First-principles data

Crystal, Symmetry, System, Method, Remark, Surface energy [J/m2]
CaNi4B, P6/mmm, "(10-10) surface, no spin", DFT-PBEsol, -, 1.99
SrSnTe2(10-17) slab, R-3m, -, r2SCAN+rVV10, -, 0.39
Lu2OsAl3(10-11) slab, R-3m, -, DFT (r2SCAN), -, 1.64
Sc5Pd4Pt5ZnSn4, P3m1, (11-20) surface, DFT (r2SCAN), -, 1.34
BaTiN2, P4/nmm, (001) surface, DFT-PBEsol, -, 0.41
NaLi6Pb8Cl24, P-1, (011) surface, DFT (r2SCAN), -, 0.13
beryllium phosphate (Be3(PO4)2), R3, (10-11) surface, DFT (r2SCAN), may be polar, 1.20
wurtzite aluminum arsenide(10-10) slab, P6_3mc, -, r2SCAN+rVV10, -, 0.88
Zr3Ru4Bi(0001) slab, R-3m, -, r2SCAN+rVV10, -, 1.54
antimony sulfobromide (SbSBr), Pnma, (102) surface, r2SCAN+rVV10, -, 0.26
HfTa2N4(001) slab, Cmcm, -, DFT (r2SCAN), -, 1.52
Sc17RuTaMo2O36(001) slab, P1, -, DFT (r2SCAN), may be polar, 0.92